a-SiO₂ (4.1 OH/nm²), reaction O-H* + RuCpEt(CO)2 → O-RuEt(CO)2* + CpH (RuCpEt(CO)2 = dicarbonyl(cyclopentadienyl)(ethyl)ruthenium) at a full inhibitor layer of (dimethylamino)trimethylsilane (bound by SiMe3(NMe2) + H* → SiC3H9* + C2H7N; 2.8 per nm²), in-plane cell area 1.45 nm²; HSE06-D3(BJ)//r2SCAN+rVV10 (remark: not checked against measurements; one patch of a glass that a learned potential made; the separated products may be too high; the slab has a lower form); overall reaction energy, separated reactants to separated products 2.66 eV
a-Al₂O₃ (7.2 OH/nm²), reaction O-H* + AlMe2(OiPr) → O-AlMe2* + iPrOH (AlMe2(OiPr) = isopropoxodimethylaluminium) at a full inhibitor layer of acetic acid (bound by AcOH + OH* → C2H3O2* + H2O; 5.4 per nm²), less one molecule per cell,, in-plane cell area 1.11 nm²; rev-vdW-DF2//r2SCAN+rVV10 (remark: not checked against measurements; one patch of a glass that a learned potential made; the reference layer relaxed to a lower form; the slab has a lower form); apparent activation energy relative to the separated reactants 0.35 eV; activation barrier relative to the adsorbed state 1.74 eV; transition-state energy difference between the inhibited and uninhibited surfaces (inhibited − uninhibited, each at its best site) 2.50 eV; reaction energy from the separated reactants to the adsorbed products -0.41 eV; overall reaction energy, separated reactants to separated products -0.39 eV
polar orthorhombic (Pca21) Hf0.5Zr0.5O2 with Ta on 3.12% of the cation sites and N on 1.56% of the anion sites, stress-free, one quasi-random Zr16Hf15TaO63N cell; r2SCAN+rVV10; effective number of nearest neighbors of Ta 6.5; average length of bonds to Ta 2.058 Å; effective number of nearest neighbors of Hf 6.8; average length of bonds to Hf 2.133 Å; effective number of nearest neighbors of Zr 6.7; average length of bonds to Zr 2.146 Å
glassy InGaZnO₄, In atom (bonded to 5 O; 3.43 Å from the defect) at interstitial H (charge +1; as a hydroxyl; nearest metals Zn at 2.3 Å, Ga at 2.5 Å, Zn at 2.6 Å, Ga at 2.7 Å and Zn at 3.4 Å); DFT (r2SCAN) (remark: such values missed their lab check, which had only other elements; a learned potential made the glass); ¹¹⁵In nuclear quadrupole coupling constant (C_Q) 311 MHz; asymmetry parameter η of the electric field gradient tensor 0.15
otherwise H-terminated Si(001)-(2×1) with nonrebonded SB steps, reaction SiHCl(g) → SiHCl* (addition to dangling bonds; the Si atom bridges the two sites) at two neighbouring atoms of a step's edge (bare Si and bare Si), in-plane supercell area 4.73 nm²; RPBE//r2SCAN+rVV10 (remark: not checked against measurements); energy change on going from the separated reactants to the product -2.80 eV
bare molybdenum(110), reaction Mo(CO)6 → Mo(CO)5* + CO* at a full inhibitor layer of butanethiol (bound by BuSH → C4H9S* + ½ H2; 5.9 per nm²), lateral cell area 1.54 nm², under 10 Pa of gas; transition-state theory on r2SCAN+rVV10 (remark: not checked against measurements; a higher saddle may lie on the way; from a constrained structure, not a true saddle; other bonds change too; the inhibitors move aside, over an unknown barrier; the top may be a constrained point on the way into the layer; with estimated vibrations); log kb (base 10, backward reaction, s⁻¹) at 250 °C -9.8
bare Ru(0001), reaction HfCl4 → HfCl3* + Cl* at a full inhibitor layer of ethanethiol (bound by EtSH → C2H5S* + ½ H2; 6.3 per nm²), 1.57 nm² cell; optB88-vdW//r2SCAN+rVV10 (remark: not checked against measurements; a higher saddle may lie on the way; from a constrained structure, not a true saddle; the inhibitors move aside, over an unknown barrier); apparent activation energy relative to the separated reactants 2.72 eV; activation barrier relative to the adsorbed state 3.15 eV; transition-state energy difference between the inhibited and uninhibited surfaces (inhibited − uninhibited, each at its best site) 4.97 eV
vacuum-separated HfO₂ (100) slab containing 6 cation planes and constructed from the non-centrosymmetric orthorhombic structure (space group Pca2_1), top and bottom surfaces each losing 1 O per 25 Å² cell and gaining 2 Cl per O lost, polar direction c; r2SCAN+rVV10 (remark: not checked against measurements; the k-mesh can miss a band edge); EA (bulk band edge, mean of both faces) 3.64 eV